Simulation summary

| Crystal | System | Functional | Remark | Result |
|---|---|---|---|---|
| α-cristobalite SiO2(101) with 4.9 single silanols per nm² | reaction O-SiH3* + AcOH → O-SiH2(OAc)* + H2 (co-reactant's ligand exchange; following O-H* + SiH3(NiPr2) → O-SiH3* + HNiPr2; the grafted Si is bonded to one O of the surface), 1.63 nm² cell | HSE06-D3(BJ)//r2SCAN+rVV10 | not checked against measurements | energy change on reactant adsorption (adsorbed minus separated) -0.85 eV; reaction energy from separated reactants to separated products -1.02 eV; E_rxn at the preferred site among those considered (non-interacting reactants to non-interacting products) -1.29 eV; relative energy of the adsorbed product state before desorption (separated reactants = 0) -1.06 eV; energy required to desorb the gaseous product 0.05 eV |
| Ge(100)-(2×1), with one Br on each dimer atom | etch step (*Ge)2(*GeBr)GeBr + HF(g) → (*Ge)2GeBrF + *GeHBr (HF breaking the Ge-Ge dimer bond), 1.28 nm² cell | RPBE//r2SCAN+rVV10 | not checked against measurements | energy change on adsorption of the intact reactant (negative if bound) 0.28 eV; product energy minus the sum of the isolated reactant energies 1.24 eV; ΔE_rxn (separated reactants → product, best site found) 1.27 eV |